Simulation summary

With DFT (r2SCAN), we obtain for the palladium nickel boride PdNi₂B (Cmcm) a theoretical band gap of 0.00 eV.

With DFT-PBEsol, we obtain for a (010) slab of calcium yttrium oxide CaYO₄ (Cm) (3.7 Å film) a theoretical band gap of 0.00 eV.

With HSE12s, we obtain for a (11-20) slab of tantalum titanium oxide TaTi₂O₆ (P-31m) (5.0 Å film) a theoretical band gap of 1.60 eV.

Calculations on a (101) slab of lanthanum tantalate (LaTaO₄) (I4₁/a) (9.7 Å film) with HSEsol yield a theoretical band gap of 5.42 eV.

Calculations on a (100) film of HfO2 (about 7 Å thick) with HSEsol yield a theoretical band gap of 5.29 eV.

With r2SCAN+rVV10, we obtain for an ultrathin sheet of I₂OTa (C2/m) (2 layers) a theoretical band gap of 1.21 eV.

With HSEsol, we obtain for the (101) surface of Zr3Au2In (P4/mmm) (12.0 Å film) a theoretical band gap of 0.00 eV.

With hybrid DFT (HSE06), we obtain for the (11-20) surface of MgPb2S2Se (P3m1) (8.1 Å film) a theoretical band gap of 2.45 eV.

With DFT-PBEsol, we obtain for a (001) slab of nickel trialuminide (NiAl₃) (Pnma) (4.8 Å film) a theoretical band gap of 0.00 eV. Experiment gives bulk NiAl3 (Pnma) a band gap of 0 eV (metallic, no gap).

With DFT (r2SCAN), we obtain for GdCu intermetallic (Pm-3m) a theoretical band gap of 0.00 eV.

With DFT (r2SCAN), we obtain for a (11-20) slab of BGaNP (P3m1) (4.8 Å film) a theoretical band gap of 1.51 eV.

Calculations on the (001) surface of AgPbAsS3 (P21/c) (10.9 Å film) with HISS+SOC yield a theoretical band gap of 2.33 eV.